First-principles data

hydroxylated (111) face of MgO carrying 13.1 bridge-bonded OH groups per square nanometer, onto which 2.2 HF per square nanometer have been adsorbed, cell area 0.92 nm²
functional: rev-vdW-DF2//r²SCAN+rVV10
remark: a rebuilt layer, which a real surface needn't reach
E$_{vac}$(modified) − E$_{vac}$(unmodified), each relative to the potential deep in the slab: 1.23 eV

hydroxylated (001)-oriented monoclinic HfO$_2$ with 7.6 bridging OH nm⁻², plus 0.9 adsorbed HF nm⁻², cell area 1.05 nm²
functional: r²SCAN+rVV10
E$_{vac}$(modified) − E$_{vac}$(unmodified), each relative to the potential deep in the slab: -0.28 eV

Cl adsorbed on clean Si(100)-p(2×2) with tilted dimers, 6.8 atoms/nm², cell area 1.18 nm²
functional: HSE06//r²SCAN+rVV10
remark: r2SCAN+rVV10 missed its lab check on level shifts
E$_{vac}$(modified) − E$_{vac}$(unmodified), each relative to the potential deep in the slab: 0.77 eV

fluorinated α-Al$_2$O$_3$(0001) [15.3 bridging F nm⁻², 2.9 O nm⁻² → 2 F each], cell area 1.37 nm²
functional: rev-vdW-DF2//r²SCAN+rVV10
remark: a rebuilt layer, which a real surface needn't reach
E$_{vac}$(modified) − E$_{vac}$(unmodified), each relative to the potential deep in the slab: 1.00 eV

initially bare bixbyite-type In$_2$O$_3$(111) after O → 2 F exchange at 0.6 O sites per nm², cell area 1.78 nm²
functional: RPBE//r²SCAN+rVV10
E$_{vac}$(modified) − E$_{vac}$(unmodified), each relative to the potential deep in the slab: 0.14 eV

Si$_{0.5}$Ge$_{0.5}$(100)-(2×1), one H on each dimer atom, with 3.3 H nm⁻² subsequently substituted by Br, cell area 1.23 nm²
functional: rev-vdW-DF2//r²SCAN+rVV10
remark: one random arrangement of the alloy; r2SCAN+rVV10 missed its lab check on level shifts
E$_{vac}$(modified) − E$_{vac}$(unmodified), each relative to the potential deep in the slab: 0.55 eV

reconstructed clean β-Ga$_2$O$_3$(010) surface after replacement of 2.9 O atoms per nm² with 2 Cl each, cell area 1.37 nm²
functional: rev-vdW-DF2//r²SCAN+rVV10
remark: a rebuilt layer, which a real surface needn't reach
E$_{vac}$(modified) − E$_{vac}$(unmodified), each relative to the potential deep in the slab: -0.32 eV

rearranged form of α-cristobalite SiO2(101) with NH2, after replacing 0.6 NH2 per nm² by Cl, cell area 1.63 nm²
functional: rev-vdW-DF2//r²SCAN+rVV10
remark: the surface is metastable, as it has a lower form
E$_{vac}$(modified) − E$_{vac}$(unmodified), each relative to the potential deep in the slab: 0.27 eV

hydroxylated anatase TiO$_2$(001) with 4.7 terminal OH/nm² after adsorption of 1.6 HCl/nm², cell area 1.28 nm²
functional: r²SCAN+rVV10
E$_{vac}$(modified) − E$_{vac}$(unmodified), each relative to the potential deep in the slab: -0.15 eV

rearranged form of bare β-Si3N4(0001), after replacing 2 N by 3 O at 5.3 places per nm², cell area 1.50 nm²
functional: r²SCAN+rVV10
remark: a rebuilt layer, which a real surface needn't reach; the slab may be too thin
E$_{vac}$(modified) − E$_{vac}$(unmodified), each relative to the potential deep in the slab: 1.17 eV